- MoTaW2 (P4/mmm), on the lattice of TiTaW2: GGA-PBEsol mean distance to the nearest neighbour 2.751 Å, mean distance from the Mo site to its 8 nearest neighbours 2.751 Å
- otavite (CdCO3) (R-3c), on the lattice of CaCO3: GGA-PBEsol mean distance to the nearest neighbour 1.509 Å, mean distance from the Cd site to its 6 nearest neighbours 2.348 Å